Within r2SCAN meta-GGA, LaY3HfZr3O14 (R-3m, no. 166) is found to have an effective mass of electrons of 0.78 mₑ. GeSb2SeTe3 (Pm, no. 6) was studied in TPSS (remark: doubtful: the gap is so narrow that the bands may be inverted), where its effective mass of electrons equals 0.15 mₑ. MgCd3SSe3 (Cm) was studied in HSEsol, where its effective mass of electrons equals 0.14 mₑ. RaPtBr2Cl4 (C2, no. 5) was studied in mBEEF (remark: doubtful), where its effective mass of electrons equals 0.62 mₑ. anti-K2NiF4-type Sr4Sb2O was studied in MS-PBEl, where its effective mass of electrons equals 0.24 mₑ. Within r2SCAN meta-GGA, Sr2TeH2 (I4/mmm) (remark: doubtful) is found to have an effective mass of electrons of 0.42 mₑ. Within r2SCAN+D3(BJ), Zr2N2AtI (C2/c, no. 15) is found to have an effective mass of electrons of 0.44 mₑ. Within EV93, SrSbO3 (R3, no. 146) is found to have an effective mass of electrons of 1.21 mₑ. In2Al3P4As (Imm2) was studied in DFT (PBEsol) (remark: doubtful), where its effective mass of electrons equals 0.34 mₑ. Sn3S4Se2 (C2/m, no. 12) was studied in rev-vdW-DF2 (remark: doubtful), where its effective mass of electrons equals 0.36 mₑ. LiCu2TaS4 (P-42m, no. 111) was studied in DFT (PBEsol), where its effective mass of electrons equals 1.06 mₑ. A two-dimensional crystal of SnZrBr6 (C2/m, no. 12) (number of layers: 1) was studied in MGGAC, where its effective mass of electrons equals 0.76 mₑ.